compound, system, method, remark, shortest pseudocubic lattice parameter [Å], second-longest pseudocubic lattice parameter [Å], longest pseudocubic lattice constant [Å]
polar orthorhombic (Pca21) Hf0.5Zr0.5O2 with Sc on 6.25% of the cation sites and compensating vacancies on 1.56% of the O sites, "clamped to the polar phase's (111) plane at +2% biaxial strain, in its own lowest orientation, one quasi-random Hf15Zr15Sc2O63 cell", DFT (PBEsol), not checked against measurements, 5.071, 5.104, 5.275
antipolar Pbca-HfO2 with 12.5% of the host cations replaced by lutetium and 12.5% by niobium, "σ = 0, single SQS configuration, Hf24Lu4Nb4O64", DFT (r2SCAN), not checked against measurements, 5.011, 5.074, 5.233
antipolar orthorhombic (Pbca) HfO2 with Ba on 3.12% of the cation sites and compensating vacancies on 1.56% of the O sites, "clamped to the polar phase's (111) plane at 0% biaxial strain, in its own lowest orientation, one quasi-random Hf31BaO63 cell", DFT (LDA), not checked against measurements, 4.966, 5.033, 5.201
antipolar Pbca-ZrO2 with 12.5% of the host cations replaced by yttrium and 12.5% by tantalum, "σ = 0, single SQS configuration, Zr24Y4Ta4O64", DFT (r2SCAN), not checked against measurements, 5.059, 5.114, 5.271